When pyrochlore Hg₂Ni₂SF₆ is calculated with DFT (r2SCAN), the density is 7.18 g/cm3, the ΔE vs. competing phases is -28 meV per atom and the cohesive energy (E_coh) is 3.43 eV per atom. When the (001) surface of Mo2N in I41/amd is calculated with DFT (r2SCAN), the E_ads(O) from r2SCAN is -0.70 eV, the E_ads(C) from r2SCAN is 1.18 eV and the E_ads(C) − E_ads(O) (r2SCAN) is 1.88 eV. We ran DFT (r2SCAN) on the tetragonal Hf₂Ge (112) surface in I4/mcm (remark: on (112), next to Hf) and found that its energy barrier for H₂O dissociation from the molecularly adsorbed state (r²SCAN) is 0.24 eV, its DFT-r2SCAN energy of side-by-side H₂O dissociation products is -3.49 eV and its H₂O dissociation TS energy (r2SCAN) is -0.993 eV. When the (211) surface of W24Mo7Sb in Fm-3m is calculated with DFT (r2SCAN), the surface energy per unit area is 3.42 J/m^2.